Simulation summary

tungsten carbide (space group P-6m2), interstitial H diffusion / PBEsol on rescaled r2SCAN geometries (remark: not checked against measurements) / 3D migration energy barrier E_m without zero-point correction: 1.40 eV / migration energy E_m for three-dimensional diffusion including r2SCAN ZPE: 1.42 eV
reactant complex of the gas-phase reaction HfCpCl3 + Si(NH2)4 → Hf(NHSi(NH2)3)Cl3 + CpH, singlet; second reactant: a molecular model of an amino group; surface modeled: silicon nitride / PW6B95-D3(BJ)//ωB97X-D3(BJ) (remark: not checked against measurements) / enthalpy relative to the separated reactants at 298 K: -132.5 kJ/mol
magnesium cluster containing 3 atoms, supported on tungsten(110), energetically best arrangement flat on the substrate / r2SCAN+rVV10 / minimum intra-cluster Mg-Mg bond length: 3.20 angstrom / closest contact with a surface W atom: 2.75 angstrom / net atomic charge summed over the cluster, Bader method: 3.46 e / Σm_Hirshfeld over the cluster atoms (spin only): 0.0 μB / adhesion energy relative to the free cluster frozen in its supported geometry (positive = bound): 7.12 eV
P substituting for Al at the Σ7 (321)[-111] symmetric tilt grain boundary in CsCl-type NiAl, substituting for Al 1.1 Å from the boundary plane, one solute atom per 0.92 nm² / DFT (r2SCAN) (remark: not checked against measurements) / solute segregation energy, referenced to a substitutional site in bulk NiAl (negative values favour segregation): -0.32 eV
substitutional Ti on the Al site at the Σ3 (112)[1-10] symmetric tilt grain boundary of CsCl-type RuAl, solute concentration at the boundary of 1 atom/0.87 nm² / DFT (PBEsol) (remark: not checked against measurements) / Rice-Wang ΔW_sep per solute, most favorable free-surface site on either side of the fracture (< 0 embrittling): 0.10 eV
c-[C(O)CCCHCHCHCHCH]* → CCCHCHCHCHCHCO* on Cu(111) / RPBE//rev-vdW-DF2 (remark: not checked against measurements) / reaction energy with each species adsorbed separately: 0.50 eV
reduced-density amorphous InGaZnO4 (ρ = 5.24 g cm⁻³), Ga atom (bonded to 5 O; 3.53 Å from the defect) at an O vacancy holding one H (charge -1; as H on metal; the missing O was bonded to 1 Ga and 2 Zn; nearest metals Zn at 1.3 Å, Zn at 1.6 Å, Ga at 1.7 Å, In at 3.1 Å and Zn at 3.5 Å) / LAK on r2SCAN geometries (remark: such values missed their lab check; a learned potential made the glass; metals trap two of the electrons, and in HSE06 such forms are almost never as stable as charge +1) / ⁷¹Ga quadrupole coupling constant (C_Q): -11.5 MHz
the reaction CH3CH* → CH3* + CH* on Al-terminated Al3Ta(110) / optB88-vdW//rev-vdW-DF2 (remark: the same calculation in rev-vdW-DF2 missed its lab check) / E_a from the adsorbed reactant: 1.45 eV
F⁻ production by DEA to gas-phase MoH2F4 with MoH2F3 as the neutral fragment / B2GP-PLYP-D3(BJ)//ωB97X-D3(BJ) (remark: not checked against measurements) / thermochemical threshold at 0 K: 0.31 eV
monoclinic HfO2 (space group P21/c), F on O's site, on the O site with 3 Hf neighbours at a mean 2.08 Å, net spin 0 μB at charge +1 and 1 μB at charge 0 / DD-r2SCAN (remark: such values missed their lab check) / relaxation energy in charge state +1, from the equilibrium geometry of charge state 0: 1.13 eV / HR factor, q = +1, starting at the q = 0 geometry: 28 / ħΩ (charge +1, +1/0 configuration coordinate): 34 meV / ħΩ (charge 0, +1/0 configuration coordinate): 31 meV
clean (10-10) facet of wurtzite-structure ZnO, ligand transfer O* + MoF6 → O-MoF5* + F*, which hands F to a top Zn atom (originally bonded to 3 O), lateral cell area of 1.34 nm² / transition-state theory on HSE06-D3(BJ)//r2SCAN+rVV10 (remark: not checked against measurements; a higher saddle may lie on the way; the saddle may be that of another motion) / log10(k/s⁻¹) from the adsorbed state at 150 °C: 9.1 / log10(k/s⁻¹) from the adsorbed state at 250 °C: 9.9 / log10(k/s⁻¹) from the adsorbed state at 350 °C: 10.4
amorphous phase of In-Ga-Zn-O with 1:1:4 cation stoichiometry, Ga atom (neighbours O at 1.80, 1.82, 1.85 and 1.94 Å; nearest metal Zn at 2.67 Å; 3.08 Å from the defect) at an O vacancy (charge +2; the missing O was bonded to 2 Ga and 1 Zn; nearest metals Zn at 2.6 Å, Ga at 3.0 Å, Zn at 3.1 Å, Ga at 3.1 Å and In at 3.1 Å) / LAK on r2SCAN geometries (remark: such values missed their lab check; a learned potential made the glass; includes a lasting rearrangement of the glass) / ⁷¹Ga quadrupole coupling constant (C_Q): 22.3 MHz / quadrupole asymmetry parameter η: 0.64
antipolar Pbca-HfO2 with 3.12% of the host cations replaced by strontium and 1.56% of the oxygen sites left vacant to compensate, stress-free, Hf31SrO63 SQS supercell, one configuration / r2SCAN+rVV10 (remark: not checked against measurements) / total energy difference with respect to the polar Pca2_1 polymorph: -19.2 meV per formula unit
gas-phase dissociative ionization e⁻ + BMeEt → BMe + C2H5⁺ + 2 e⁻ / CCSD(T)//ωB97X-D3(BJ) (remark: not checked against measurements) / thermochemical threshold at 0 K: 11.01 eV
pseudomorphic V/Pd(111) / DFT (PBEsol) (remark: the same calculation in r2SCAN+rVV10 missed its lab check on wetting; the program warned about an electronic state) / E_b per atom at 1 ML vs. free atoms (positive = bound): 5.66 eV
cubic yttria, Y vacancy complexed with H in an interstitial position, charge -2, on the Y site with 6 O at 2.25 to 2.33 Å, atom: O with 1 H at 0.98 Å and 3 Y at 2.33 to 2.42 Å, 1.0 Å from the defect / r2SCAN ΔSCF (remark: such values missed their lab check) / O 1s BE shift vs. pristine crystal: 1.53 eV / initial-state O 1s binding-energy shift with respect to the pristine crystal: 0.64 eV / final-state contribution to the O 1s core-level shift relative to the perfect crystal: 0.89 eV
hydrolytic cleavage of the silicon–carbon bond of the low-k organosilicate model compound Si(OSiH3)3-CH3 by H3O⁺ in aqueous acid, microsolvated by 3 additional H2O, c(etchant) = 1 mol/L, direct path without an adduct / PBE0-D3(BJ)/SMD//B3LYP-D4 (remark: this method missed its lab check; the change with temperature is unreliable; probably too high, as the hydronium must stay beside the bond) / log₁₀(k_TST/s⁻¹) per bond (80 °C, [etchant] = 1 M): -18.4 / log₁₀(k_TST/s⁻¹) per bond (160 °C, [etchant] = 1 M): -14.4
amorphous-phase Ta2O5, one H2O molecule, at the migration bottleneck of one glass model, inside a ring with 5 Ta and 5 O members, centred 1.7 Å from the nearest atom before gas insertion, tightest contact 1.77 Å from guest H to host O / PBE0-D3(BJ) on r2SCAN+rVV10 geometries (remark: not checked against measurements; a learned potential made the glass; for the intact gas, which may also react with the glass; a lower path may be missing) / permeation activation energy E_P (maximum along the most favorable pathway through the glass, measured from the free gas): 1.15 eV / diffusion activation energy E_D (maximum along the most favourable pathway through the glass, measured from the most stable site): 2.27 eV
initially bare AlN(10-10), after adsorbing 2.2 Cl per nm², 0.93 nm² cell / HSE06//r2SCAN+rVV10 / ΔV_vac relative to the unmodified surface, referenced to the bulk-like potential in the slab interior: 0.63 eV
OH-terminated α-quartz SiO2(0001) (9.7 geminal OH per nm²) after uptake of 2.8 HF per nm², lateral cell area of 1.44 nm² / r2SCAN+rVV10 / highest occupied state of the slab relative to the vacuum level: -7.64 eV / CBM of the slab vs. vacuum: -1.83 eV
a free-standing (100) film of 5 cation layers cut from non-polar orthorhombic (Pbcn) ZrO2, indexed on a 5.0 × 5.6 × 5.2 Å cell, bare / PBEsol on r2SCAN+rVV10 geometries (remark: not checked against measurements; the Pbcn crystal isn't quite a minimum; it may have no barrier to the lower form; only metastable) / E_surf (mean of both faces): 1.80 J m-2 / total energy relative to the bulk m-phase (P21/c): 813.0 meV per cation / absolute electrostatic potential energy difference between the vacuum regions on either side of the slab: 0.00 eV
CO2 adsorbed on Ru(0001) precovered with 11.8 O per nm², 1.02 nm² cell / rev-vdW-DF2 (remark: this method missed its lab check on clean surfaces; it binds differently on the clean surface) / ΔΔE_ads vs. clean surface (positive = weaker binding): 0.29 eV
gaseous TiCp(NH2), name: amido(cyclopentadienyl)titanium / ωB97X-D3(BJ) / length of the shortest bond between central Ti and ligand C: 2.326 angstrom / longest center-to-ligand Ti–C distance: 2.395 angstrom / Ti–N distance: 1.963 angstrom / θ(Cp-Ti-N): 176 °
Pd3Be (space group Cmcm), at the r2SCAN equilibrium geometry, lattice constants ordered a < c < b / HSE06 + Boltzmann transport with a constant relaxation time (remark: the same calculation in r2SCAN missed its lab check on Hall coefficients for a constant mean free path) / ordinary low-field Hall coefficient R_H for B ∥ a at 295 K (negative for electrons): -1.78 ×10⁻¹⁰ m³/C / weak-field ordinary Hall coefficient at 295 K with the magnetic field along the b axis: -1.97 ×10⁻¹⁰ m³/C / low-field ordinary R_H (295 K, H ∥ c): -1.47 ×10⁻¹⁰ m³/C / ordinary Hall coefficient R_0 in the weak-field limit at 295 K, averaged over directions (negative for electron-like carriers): -1.74 ×10⁻¹⁰ m³/C